DFT results

formula, symmetry, method, Hill shear modulus [GPa], aggregate Young's modulus Y (VRH) [GPa], C11 [GPa], C12 [GPa], C13 [GPa]
tetragonal Ba2AlAgO4, "P4/mmm, no. 123", DFT (PBEsol), 42.95, 112.9, 157.4, 84.23, 66.04